Simulation summary

interstitial O in amorphous In-Ga-Zn oxide (In:Ga:Zn = 1:3:6), at a site where it rests at charge 0 as a peroxide ion, with O bonded to Zn at 1.92 Å, Zn at 1.95 Å, Zn at 2.24 Å, and O bonded to Zn at 1.98 Å, Zn at 2.10 Å by DFT-HSE06 (remark: a learned potential made the glass; not checked against measurements, and a related check on crystals missed; one site in one model; includes a lasting rearrangement of the glass) -> transition level ε(0/−2) measured from the VBM 1.43 eV